optB86b-vdW on r2SCAN geometries gives interstitial cadmium diffusion in RuSi (Pm-3m) (remark: not checked against measurements; sensitive to the numerical settings) a 3D migration barrier of 2.68 eV and a solution energy at the highest saddle point, relative to bulk Cd of 10.22 eV. hybrid DFT (HSE06) gives Pd on Ti's site in rutile TiO2 (P42/mnm) (charge -2, spin 1, about D2h symmetry, nucleus: Ti with 6 O at 1.86 to 2.01 Å, 2.93 Å from the atom with the most spin, mean of 2 alike) an integrated spin magnetization in the atom's Voronoi volume of -0.003 electrons and a d-projected spin magnetization within the atom's PAW sphere of -0.003 electrons. r2SCAN on r2SCAN+rVV10 geometries predicts that a surface Al atom (bonded to 3 O, and to O of the adsorbate; 0.1 Å below the adsorbate-free surface's top heavy atom) beside intact adsorbed acetylacetone (enol) on pristine surface of amorphous Al2O3 (coverage 0.90 × 10¹⁴ cm⁻²) (remark: one small patch, and a learned potential made the glass; at best metastable, as a reacted form is lower) has a ground-state Bader charge of Al of 2.48 e and a q_Bader(Al) with the core hole (hole charge included) of 2.98 e. DD-PBE0 on HSE06 geometries gives Ba_Zr in monoclinic ZrO2 (P2_1/c) (charge -1, spin 1/2, about C1 symmetry, nucleus: Zr with 7 O at 1.99 to 2.36 Å, 2.29 Å from the atom with the most spin) (remark: this charge is never the stable one) a ⁹¹Zr quadrupole coupling constant CQ of -45.1 MHz and an integrated spin magnetization in the atom's Voronoi volume of -0.013 electrons. r2SCAN ΔSCF on r2SCAN+rVV10 geometries predicts that a surface Si atom (bonded to 3 N; 0.2 Å below the adsorbate-free surface's top heavy atom; Si-N 1.64 to 1.68 Å) beside reacted SiCl4 (split into Cl2Si (on N) and 2 × Cl (on Si)) on bare β-Si3N4(10-10) (coverage 0.76 per nm²) (remark: its lab check passed, but had no case like this; other products may be lower) has a Si 2p3/2 core-level binding energy (CLBE, from the surface's pre-adsorption vacuum level, aligned to one measured peak) of 108.06 eV, a ΔEB(Si 2p3/2) relative to the substrate line of 0.67 eV, a Si 2p3/2 CLS in the initial-state approximation, relative to the substrate peak of 0.69 eV and a final-state component of the Si 2p3/2 CLS (referenced to the substrate line) of -0.02 eV. r2SCAN ΔSCF gives a Zn atom (with a share of the trapped electrons; neighbours O at 1.96, 2.01 and 2.10 Å; nearest metal In at 2.75 Å; 1.94 Å from the defect) at an O vacancy with one H 4.3 Å away (charge -1; as H on metal; the missing O was bonded to 2 In and 2 Zn; the metals nearest to the vacant site are In at 1.7 Å, Zn at 1.9 Å, Zn at 2.0 Å, Zn at 2.6 Å and Zn at 3.3 Å) in amorphous In-Ga-Zn-O (In:Ga:Zn = 1:1:2) (remark: not checked against measurements; a learned potential made the glass; it may ionize in a larger cell; metals trap two of the electrons, and in HSE06 such forms are almost never as stable as charge +1; includes a lasting rearrangement of the glass; without the cell's charged background, about 0.2 eV higher per unit of positive charge) a ΔBE(Zn 2p) relative to the Zn mean in the defect-free film of -0.21 eV. optB88-vdW//rev-vdW-DF2 predicts that H2 adsorbed on (112)-oriented, Si-terminated tetragonal WSi2 after prior adsorption of 8.0 Cl atoms/nm² (A = 1.24 nm²) (remark: the same calculation in rev-vdW-DF2 missed its lab check on clean surfaces; the surface itself rearranges; the layer has a lower arrangement that the search missed; may include a further rebuilding of the surface) has an adsorption energy E_ads (negative = bound) of -0.03 eV and a ΔE_ads relative to the clean surface (positive = weaker adsorption) of 0.05 eV. r2SCAN+rVV10//rev-vdW-DF2 predicts that CH3CH2CH3* on Al/Cu-terminated η2-CuAl(001), Miller indices in the b < c < a setting (remark: the same calculation in rev-vdW-DF2 missed its lab check) has an adsorption energy E_ads (negative = bound) of -0.33 eV and an E_f (vs. CH4(g), H2(g)) of 1.18 eV. RPBE//r2SCAN+rVV10 gives the etch step (*C)2(*CF)CF + HF(g) → (*C)2CF2 + *CHF (HF breaking the C-C dimer bond) on (2×1)-reconstructed diamond(100), dimer atoms each terminated by one F (in-plane cell area of 1.01 nm²) (remark: not checked against measurements) an adsorption energy ΔE_ads of the unreacted species (more negative = more strongly bound) of 0.04 eV and a product energy minus the sum of the isolated reactant energies of 6.58 eV. r2SCAN+rVV10 predicts that the etch step HF(g) → F (on 3 Ni) + H (on 3 Ni) (HF breaking its H-F bond) on clean Ni(111) slab (cell area 0.83 nm²) (remark: not checked against measurements) has a reaction barrier with respect to the adsorbed reactant of 0.48 eV, a ΔETS (relative to the separated reactants) of 0.22 eV, a reverse barrier of 1.41 eV and an Ea,overall (largest rise from any state to a later one) of 0.48 eV. hybrid DFT (HSE06) predicts that Pt_i in 4H-SiC (4H polytype, charge -1, spin 1/2, about C1 symmetry, nucleus: Pt with 3 C at 2.01 to 2.30 Å and 5 Si at 2.13 to 2.60 Å, part of the defect, 2.13 Å from the atom with the most spin) (remark: transition-metal guests' couplings missed their lab check) has a smallest-magnitude principal value of the ¹⁹⁵Pt hyperfine tensor of 13.4 MHz, a ¹⁹⁵Pt hyperfine A-tensor eigenvalue of intermediate magnitude of -41.3 MHz, a largest-magnitude principal value of the ¹⁹⁵Pt hyperfine tensor of -46.2 MHz and a core-polarization term of ¹⁹⁵Pt A_iso of 5.47 MHz. DFT-PBEsol gives the band of the antisymmetric Ru-C stretch of C bonded to O and Ru (one mode per cell) at the reacting site before the step O-Ru(C5H5)(CO)2* + H2O → O-Ru(OH)(CO)2* + CpH (earlier: RuCpEt(CO)2 binds at O-H and loses Et as C2H6) on low-cristobalite SiO2(101) (single-silanol coverage: 4.9 nm⁻²) (simulation cell of 1.6 nm²) a ⟨d⟩ of the stretching bonds of 1.854 angstrom. PBE0-D3(BJ)/SMD//B3LYP-D4 gives Si–Si bond oxidation in SiF3-SiH(SiH3)2 (Si cluster model) by aqueous HO2⁻ (with 3 extra water molecules treated explicitly, 1 mol L⁻¹ etchant, oxidation via a multistep mechanism) (remark: this method missed its lab check; another path, with a much lower barrier, may be taken instead) a ΔG‡ at 25 °C (maximum rise in G from the reactants or any prior minimum) of 26.0 kJ mol⁻¹ and a log10 of the Eyring rate constant per bond (s⁻¹) at 25 °C and 1 M etchant of 8.2. optB88-vdW//rev-vdW-DF2 gives splitting of chemisorbed AlClI3 into adsorbed AlI3 and a chlorine adatom on Al-terminated NiAl(100) (remark: the same calculation in rev-vdW-DF2 missed its lab check; an adsorbate has partly split) an activation energy from the adsorbed reactant of 0.19 eV. ωB97M-V/SMD//B3LYP-D4 gives the second transition state in the aqueous oxidation of the Si-C bond of Si(OH)F2-CH3 (a cluster model of a low-k organosilicate) by peracetic acid (3 further explicit waters, etchant at 1 mol/L, multistep oxidation; at this point: C-O forms, Si-C breaks and O-O breaks) (remark: probably too high, as this functional overestimates saddles with a long O-O bond) a Wiberg bond order between the central Si and the leaving C of 0.50, a central Si atomic charge (IAO) of 1.88 e and an IAO charge on the leaving C of -0.79 e. DD-RSH-CAM gives C_S in Zn4SeS3 (P-43m) (ordered alloy) a r_min(C–Zn), charge state q = 0 of 2.13 angstrom, an off-centre displacement of the C atom at charge 0 of 0.01 angstrom, a r_min(C–Zn), charge state q = -1 of 2.02 angstrom, an off-centre displacement of the C atom at charge -1 of 0.01 angstrom, a r_min(C–Zn), charge state q = -2 of 1.95 angstrom and an off-centre displacement of the C atom at charge -2 of 0.00 angstrom.